{"compound": "Lu-doped polar orthorhombic Hf0.5Zr0.5O2 (Pca2₁) with Lu on 6.25% of cation sites and charge-compensating vacancies on 1.56% of O sites", "system": "epitaxial constraint: polar phase (111), biaxial strain -2%, orientation of lowest energy for this phase, 1 SQS, Hf15Zr15Lu2O63", "method": "r2SCAN+rVV10", "effective coordination number around Lu": 6.4, "mean Lu bond length [Å]": 2.201, "effective coordination number around Hf": 6.7, "mean Hf bond length [Å]": 2.117, "effective coordination number around Zr": 6.7, "mean Zr bond length [Å]": 2.129}
{"compound": "HfO2 with the monoclinic P21/c structure, Lu acceptors on 6.25% of the cation sublattice, O-site vacancies (1.56%) providing charge compensation", "system": "epitaxial constraint: polar phase (111), biaxial strain -2%, orientation of lowest energy for this phase, 1 SQS, Hf30Lu2O63", "method": "r2SCAN+rVV10", "remark": "the monoclinic phase is strongly distorted", "effective coordination number around Lu": 6.1, "mean Lu bond length [Å]": 2.193, "effective coordination number around Hf": 6.3, "mean Hf bond length [Å]": 2.109, "effective coordination number around O": 3.3, "mean O bond length [Å]": 2.117}